compound & space group & system & functional & remark & result \\
\hline
Hf3PtN & #62 & - & r²SCAN & - & net magnetic moment 0.00 μB per atom \\
Co2Mn3O8 & #31 & - & HSE06, on the structure from r2SCAN & - & electronic permittivity 6.57 \\
In2SiTe & I-42d & temperature: 300 & r2SCAN+rVV10 & - & lattice thermal conductivity in its best direction at 300 K by the Boltzmann equation in r2SCAN 6.45 W/(m K); mean lattice thermal conductivity with one isotope of each element at 300 K by the Boltzmann equation in r2SCAN 6.18 W/(m K); share of the heat-carrying phonons' scattering that is by four-phonon collisions at 300 K by the Boltzmann equation in r2SCAN 21.0 %; free path beyond which half of the heat is carried at 300 K by the Boltzmann equation in r2SCAN 104.9 nm; lattice thermal conductivity along a at 300 K by the Boltzmann equation in r2SCAN 6.45 W/(m K); lattice thermal conductivity along b at 300 K by the Boltzmann equation in r2SCAN 6.45 W/(m K) \\
BiNiSe & #198 & (110) slab & r²SCAN & - & surface energy 0.59 J/m² \\
Ba2NiWO6 & #225 & temperature: 300, mass of: W, mass: 58.7 & Boltzmann equation in r2SCAN+U, with W's mass set to 58.7 & without scattering by spins & lattice thermal conductivity along b at 300 K by the Boltzmann equation in r2SCAN+U, with one element's mass changed 5.91 W/(m K); lattice thermal conductivity along c at 300 K by the Boltzmann equation in r2SCAN+U, with one element's mass changed 5.91 W/(m K) \\
Zn3GaAlO6 & R3m & - & r²SCAN & - & bulk modulus 181 GPa \\
CdAlSbTe & #31 & - & HSE06 & without LO-TO splitting & highest zone-center phonon frequency 329 cm⁻¹ \\
HgIn2Se4 & #82 & (100) slab & r2SCAN+rVV10 & - & surface energy 0.53 J/m² \\